Calculated properties

When the reaction Ru(PhEt)(chd)* → Ru(chd)* + PhEt* on Ru(10-15) precovered with 5.9 CO per nm² (1.69 nm² cell, PhEt: ethylbenzene, chd: 1,3-cyclohexadiene) is calculated with rev-vdW-DF2, the Ru-C separation at the saddle point for the dissociating bond is 3.09 Å, the ν‡ (magnitude of the imaginary frequency, fixed slab) is 36 cm^-1, the Bader charge on the adsorbate in the transition state (net) is -0.11 e and the ΔZPE‡ (forward) is 0.01 eV. We ran G0W0@ωB97X-D3(BJ)//ωB97X-D3(BJ) on gaseous FeO(OH)2 (name: dihydroxooxoiron) (remark: not checked against measurements) and found that its binding energy of occupied level 1, counted from the highest, with levels of like energy grouped is 10.7 eV, its binding energy of occupied level 2, counted from the highest, with levels of like energy grouped is 11.3 eV, its binding energy of occupied level 3, counted from the highest, with levels of like energy grouped is 11.6 eV, its binding energy of occupied level 4, counted from the highest, with levels of like energy grouped is 11.8 eV, its binding energy of occupied level 5, counted from the highest, with levels of like energy grouped is 12.3 eV and its binding energy of occupied level 6, counted from the highest, with levels of like energy grouped is 12.3 eV.